formula	system	functional	remark	result
silylated α-cristobalite SiO2(101) (OSiMe3 coverage 2.4 nm⁻², OH coverage 2.4 nm⁻²)	band of the symmetric C-H stretch of CH3 bonded to Si (the higher in wavenumber of 2 such; 2 modes per cell) at the reacting site after the step O-H* + HfCl4 → O-HfCl3* + HCl, in-plane cell area of 1.6 nm²	DFT-PBEsol	not checked against measurements; one of several forms of this termination; the product may have lower forms; rough, from few k-points	IR band intensity per simulation cell (sum over both field directions parallel to the surface) 5.5 km/mol
gaseous Re((CH3)3CNH)F5	-	ωB97X-D3(BJ)	-	dipole moment 6.74 D
pristine (110) surface of rutile TiO2	ordered monolayer of the alcohol C12H26O (R-OH → RO* + H*, R = dodecyl, H* on a surface anion)	r2SCAN+rVV10 on rev-vdW-DF2 geometries	this kind of calculation missed its lab check; sensitive to the slab's thickness; at one density or more, not every molecule is bonded to the surface; at one density or more, protons moved, so the layer isn't quite the equation's product	packing density with the lowest energy per molecule among 2.61, 3.49 and 5.23 3.49 molecules/nm²
bare Cu2O(111)	reaction ZnEt2 → ZnEt* + Et* (dissociative adsorption), in-plane supercell area of 1.24 nm²	rev-vdW-DF2//r2SCAN+rVV10	r2SCAN+rVV10 missed its lab check on barriers; the reference surface relaxed to a lower form	barrier height ΔE‡ referenced to the adsorbed reactant state 0.46 eV; E_TS relative to the separated reactants -1.03 eV; ΔE‡_rev 0.13 eV
amorphous InGaZnO4 with 6.9 OH/nm²	band of the bend of OH bonded to Ga and In (mixed with the bend of OH bonded to two Zn; the 3rd highest in wavenumber of 4 such; one mode per cell) at the reacting site before the step O-H* + WF6 → O-WF5* + HF, in-plane cell area of 1.2 nm²	rev-vdW-DF2	such values missed their lab check in r2SCAN+rVV10; one small patch, and a learned potential made the glass	harmonic frequency 797 cm^-1
reaction Ta((CH3)3CN)(N(CH3)2)N* + H* → Ta((CH3)3CN)N* + HN(CH3)2* on N-terminated ε-TaN(10-11)	-	r2SCAN+rVV10//rev-vdW-DF2	this method puts whole depositions too far uphill	ΔE of reaction with adsorbates at infinite separation 1.12 eV
4L GaSe (AbbA/BccB/CbbC/BaaB)	site order: bottom to top, uppercase = anion	r2SCAN+rVV10	not checked against measurements	calculated energy gap 1.72 eV
V_O + F near the interface of a-HfO2 on a-In2O3	within non-crystalline In2O3, 1.3 Å from interface no. 1	DFT-r2SCAN	one site in one model; a nearby site is lower; a lower state of another sort isn't counted; a lower structure may be missing; not checked against measurements	binding energy of F relative to interstitial F at 5.8 Å into the amorphous In2O3, positive for bound, E_F at the a-In2O3 VBM 1.11 eV
the reaction Ir(MeCp)(chd)* → Ir(chd)* + (MeCp)* on Ir(111) precovered with 5.6 NH per nm²	1.61 nm² cell, chd: 1,3-cyclohexadiene	RPBE//rev-vdW-DF2	the layer has a lower arrangement that the search missed; the search may have missed a lower arrangement of the layer; the clean surface's value is doubtful; DFT didn't follow the whole path; it binds differently on the clean surface	TS energy shift, covered minus clean surface, gas-referenced 1.01 eV
interstitial H atom near the interface of a HfSiO4 layer on Si(001)	0.2 Å into the amorphous HfSiO4 from interface 2, the lower (001) face of Si against HfSiO4, bonded to 2 Si at charge +1, bonded to 1 Si at charge -1	HISS	one site in one model; shallow levels aren't counted	thermodynamically stable charge state with the Fermi level at the Si valence band maximum 1 e; stable charge state at the Si CBM -1 e
elemental silicon-I	(Ga_Si + Se_Si) complex, charge 0, spin 1/2, about C3v symmetry, nucleus: Ga with 3 Si at 2.38 Å and 1 Se at 2.63 Å, part of the defect, 4.11 Å from the atom with the most spin	DFT-HSE06	probably depends on the cell's size; the isotropic part lacks core polarization	⁶⁹Ga A-tensor eigenvalue of least magnitude 1.39 MHz; intermediate-magnitude principal value of the ⁶⁹Ga hyperfine tensor 1.39 MHz; gallium-69 hyperfine parameter along the principal axis of strongest coupling 18.9 MHz
alpha-gallium mononitride	point defect Mo_i, charge +1, spin 1/2, about C3v symmetry, nucleus: Ga with 4 N at 1.82 to 2.20 Å and 1 Mo at 2.30 Å, 2.3 Å from the atom with the most spin, mean of 3 alike	r2SCAN on HSE06 geometries	the isotropic part lacks core polarization; in a test radical the isotropic part was over 25% off the all-electron value	gallium-69 contact hyperfine constant -84.9 MHz; axial hyperfine coupling constant b of ⁶⁹Ga (with A∥ = a + 2b) 1.72 MHz
amorphous In-Ga-Zn oxide (In:Ga:Zn = 2:1:2)	O atom (bonded to 3 In and 1 Zn at 2.09 to 2.34 Å), defect-free, quenched sample 5	LAK on r2SCAN geometries	such values missed their lab check; a learned potential made the glass	¹⁷O quadrupole coupling constant (C_Q) 2.45 MHz
the reaction Ru(dmpd)2* + H* → Ru(dmpd)* + Hdmpd* on Ru(0001) precovered with 5.0 H per nm²	1.59 nm² cell, Hdmpd: 2,4-dimethyl-1,3-pentadiene, dmpd: 2,4-dimethylpentadienyl	harmonic transition-state theory on rev-vdW-DF2	this method missed its lab check on clean surfaces' barriers; the search may have missed a lower arrangement of the layer; only an estimate, as no saddle converged; may be too fast, as any rise to the separated fragments isn't counted	base-10 logarithm of the per-site forward rate constant in s⁻¹ at 200 °C and unit coverages 5.7
Hf at the Cu(111)/bilayer graphene coincidence interface	a single solute atom per 0.66 nm², 12:13 in-plane cell ratio, misoriented by 16.1°, graphene strained -1.5%/-1.5%	rev-vdW-DF2	not checked against measurements; an idealized interface, with no sites tried inside the graphene	impurity segregation energy from substitutional solution in bulk copper, energetically most favourable site (negative if bound) -0.46 eV
gaseous Sb(SH)2	name: bis(sulfanyl)antimony	binary-encounter-Bethe (BEB) theory on G0W0 levels//ωB97X-D3(BJ)	not checked against measurements	rate coefficient for ionization by electron impact (Maxwell–Boltzmann distribution, k_BT_e = 2 eV) 9.6e-16 m³/s; rate coefficient for ionization by electron impact (Maxwell–Boltzmann distribution, k_BT_e = 3 eV) 5.9e-15 m³/s; rate coefficient for ionization by electron impact (Maxwell–Boltzmann distribution, k_BT_e = 5 eV) 3e-14 m³/s; rate coefficient for ionization by electron impact (Maxwell–Boltzmann distribution, k_BT_e = 10 eV) 1.3e-13 m³/s